| formula | symmetry | system | method | remark | substitution energy [eV] |
|---|---|---|---|---|---|
| ilmenite-type MgSnO3 | R-3 | Ga substituting for Mg, 1 in 8 | r²SCAN | doubtful: it includes the strain energy of another functional's geometry | 3.9 |
| fluorite-type CoSi2 | Fm-3m | As substituting for Si, 1 in 16 | r²SCAN | - | 0.7 |
| Sn3Ge5 | P3m1 | In substituting for Sn (site 1 of 3), 1 in 12 | r²SCAN | doubtful: it includes the strain energy of another functional's geometry | 0.2 |
| tetragonal Na$_2$Li$_2$Ba$_3$SrH$_{12}$ | P-4m2, no. 115 | point defect $\mathrm{Pb_{Li}}$, 1 in every 4 substituted | GGA-PBE | - | 4.3 |
| rhombohedral GeSb$_2$Te$_4$ | R-3m, no. 166 | point defect $\mathrm{Si_{Sb}}$, 1 in every 8 substituted | PET-MAD-S 1.6 (machine-learned potential) | - | 0.5 |
| monoclinic ZnSiPAs | Cc, no. 9 | point defect $\mathrm{Ge_{Si}}$, 1 in every 8 substituted | rev-vdW-DF2 | doubtful: it includes the strain energy of another functional's geometry | 0.3 |
| Cd3HgS2Se2 | Pm | Ga substituting for Hg, 1 in 4 | PET-OMat-S (machine-learned potential) | - | -0.7 |
| Ti6BSn2 | P-62m | Al substituting for Sn, 1 in 6 | GGA-PBE | - | 0.5 |
| tetragonal YC2 | I4/mmm | Zr substituting for Y, 1 in 8 | MACE-MPA-0 (machine-learned potential) | - | 0.5 |
| rhombohedral CaCl$_2$ | R-3m, no. 166 | point defect $\mathrm{S_{Cl}}$, 1 in every 32 substituted | LDA | doubtful: it includes the strain energy of another functional's geometry | 3.3 |
| trigonal ZrSnS$_4$ | P3m1, no. 156 | point defect $\mathrm{Al_{Sn}}$, 1 in every 4 substituted | SevenNet-0+D3(BJ) (machine-learned potential) | - | -1.1 |
| rhombohedral ordered In$_{0.5}$Al$_{0.5}$Sb | R3m, no. 160 | point defect $\mathrm{Ge_{Al}}$, +0.75% biaxial strain in the (0001) plane (cubic {111}), 1 in 7 substituted | PBEsol+D3 | doubtful: it includes the strain energy of another functional's geometry | 1.0 |
| RbMo3Te3 | P63/m, no. 176 | substitutional Ba impurity at the Rb site (Ba_Rb), 1/4 substitution | GGA-PBEsol | - | -0.8 |
| MoTe4Br | P-1 | Sb substituting for Te (site 1 of 4), 1 in 16 | GGA-PBEsol | doubtful: it includes the strain energy of another functional's geometry | 0.8 |
| triclinic Zr$_2$Ta$_5$C$_7$ | P-1, no. 2 | point defect $\mathrm{Hf_{Ta}}$ (site 1 of 3), 1 in every 10 substituted | GGA-PBEsol | - | -0.8 |
| monoclinic In$_2$Al$_2$P$_3$As | Pm, no. 6 | point defect $\mathrm{Si_{As}}$, 1 in every 4 substituted | GGA-PBE | doubtful: it includes the strain energy of another functional's geometry | 1.7 |